Computed values

When gaseous CHF=CF⁺ (cation of: 1,2-difluorovinyl radical) is calculated with ωB97M-V//ωB97X-D3(BJ) (remark: a ground state's spin is unsure), the ground-state spin multiplicity is 1. We ran ωB97M-V//ωB97X-D3(BJ) on gaseous OsOF3 (name: trifluorooxoosmium) and found that its ground-state spin multiplicity is 2. We ran ωB97M-V//ωB97X-D3(BJ) on gaseous NiCl2 (name: nickel dichloride) and found that its ground-state spin multiplicity is 3. We ran ωB97M-V//PBE0-D3(BJ) on gaseous [CuI]2 and found that its ground-state spin multiplicity is 1. When gaseous IrI⁺ (cation of: iridium monoiodide) is calculated with ωB97M-V//ωB97X-D3(BJ) (remark: the ion may have a lower form), the ground-state spin multiplicity is 4. We ran ωB97M-V//PBE0-D3(BJ) on gaseous Fe(CO)4(N2) and found that its ground-state spin multiplicity is 1. We ran ωB97M-V//PBE0-D3(BJ) on gaseous TiEt2 and found that its ground-state spin multiplicity is 3. When gaseous RuO2H2 (name: dihydridodioxoruthenium) is calculated with ωB97M-V//ωB97X-D3(BJ), the ground-state spin multiplicity is 1.